Calculated properties

Compound, Symmetry, Functional, Volume [Å³/atom]
SiH3Cl, Cmc21, HSE06+D3, 16.9